Simulation summary

Formula  Case  Method  Radial distance R of the 6 nearest O atoms from Ni [angstrom]  Radial force constant kr between Ni and each of its 6 nearest O neighbours [eV/Å²]  Radial distance R of the 2 nearest Al atoms from Ni [angstrom]  Radial force constant kr between Ni and each of its 2 nearest Al neighbours [eV/Å²]
α-Al2O3  Ni interstitial (Ni_{i}), net charge: +2, number of unpaired electrons: 2  DFT (PBEsol)  1.98  7.4  2.23  9.3